DFT results

[HSE06] ScNaS₂ [No. 141]: calculated band-gap energy = 2.5 eV
[G0W0 with spin-orbit coupling] NaTl2YCl6 [R-3]: calculated band-gap energy = 6.4 eV
[r2SCAN+rVV10] BeHPO₄·2H₂O [No. 1]: calculated band-gap energy = 6.4 eV
[HSE06] BeAl2TiO6 [P-1]: calculated band-gap energy = 4.6 eV